DFT results

Compound; Case; Method; Mean S-Ru bond length to the surface [Å]; Average Bader partial charge of the largest surface-bound fragment of a molecule [e]; Change in the surface-normal dipole moment per cell compared with the uninhibited surface, positive if its positive end is on the vacuum side [e Å]
bare Ru(0001); full inhibitor layer of diethyl disulfide (bound by Et2S2 → 2 C2H5S*), 1.57 nm² cell, 2.5 molecules per nm²; r2SCAN+rVV10; 2.32; -0.36; 2.01